First-principles data

B2 osmium monosilicide, Ru$_{Os}$ center, 1 in 16 by rMS-RPBEl → electronic DOS in a window of about ±0.4 eV centered on the Fermi energy 0.140 states/eV per atom
CuSrO$_2$ (Cmcm), Ag$_{Sr}$ center, 1 in 8 by r²SCAN+D3(BJ)-ATM → electronic DOS in a window of about ±0.4 eV centered on the Fermi energy 0.164 states/eV per atom
AlAg (C2/m), neutral V$_{Al}$ center (next to 4 Ag and 8 Al), 24-atom cell by DFT-r2SCAN → electronic DOS in a window of about ±0.4 eV centered on the Fermi energy 0.288 states/eV per atom
B2 GaCo (Pm$\bar{3}$m), Be$_{Ga}$ center, 1 in 16 by DFT-r2SCAN → electronic DOS in a window of about ±0.4 eV centered on the Fermi energy 0.507 states/eV per atom
Rh$_3$MgB (C2), Cd$_{Mg}$ center, 1 in 6 by HSEsol → electronic DOS in a window of about ±0.4 eV centered on the Fermi energy 0.499 states/eV per atom
InSn$_2$AgTe$_4$ (P2/m), neutral Sn$_{Te}$ center (next to 1 Ag, 2 In and 3 Sn), 32-atom cell by DFT-HSE06 → electronic DOS in a window of about ±0.4 eV centered on the Fermi energy 0.307 states/eV per atom
Mg4ZrNb3N8 (R-3m) by HSE12s → electronic DOS in a window of about ±0.4 eV centered on the Fermi energy 0.216 states/eV per atom
Ni$_{11}$PtFe$_2$Mn$_2$ (P2/m), Ru$_{Fe}$ center, 1 in 4 by DFT-r2SCAN → electronic DOS in a window of about ±0.4 eV centered on the Fermi energy 0.543 states/eV per atom, spin polarization around the Fermi energy -40.43 %, total spin moment m$_s$ of the cell 42.65 Bohr magnetons, highest spin moment of any atom 3.707 Bohr magnetons
Ti4Ru2NiAl9 (P4mm) by r²SCAN+rVV10 → electronic DOS in a window of about ±0.4 eV centered on the Fermi energy 0.630 states/eV per atom
Nb2W2S3Se5 (Pm), I substituting for Se (site 1 of 5), 1 in 10 by rev-vdW-DF2 → electronic DOS in a window of about ±0.4 eV centered on the Fermi energy 0.384 states/eV per atom
Ta$_4$SbS$_7$ (P$\bar{6}$m2), middle pair by HSE06+D3(BJ) → electronic DOS in a window of about ±0.4 eV centered on the Fermi energy 0.385 states/eV per atom
Pd$_2$WHfSi$_2$ (Pmn2$_1$) by DFT-HSE06 → electronic DOS in a window of about ±0.4 eV centered on the Fermi energy 0.343 states/eV per atom
Nb$_{15}$Ti (Pm$\bar{3}$m), neutral V$_{Nb}$ center (site 4 of 4), 32-atom cell by DFT-PBEsol → electronic DOS in a window of about ±0.4 eV centered on the Fermi energy 1.305 states/eV per atom
Ga$_6$ZnHf (P4/mmm) by DFT-r2SCAN → electronic DOS in a window of about ±0.4 eV centered on the Fermi energy 0.375 states/eV per atom
Mo$_3$WTa$_4$ (Pmmm), neutral V$_{Ta}$ center (next to 4 Mo and 4 W), 32-atom cell by v2-sregTM → electronic DOS in a window of about ±0.4 eV centered on the Fermi energy 0.823 states/eV per atom
In2Ir2O7 (Fd-3m) by r²SCAN-L → electronic DOS in a window of about ±0.4 eV centered on the Fermi energy 0.678 states/eV per atom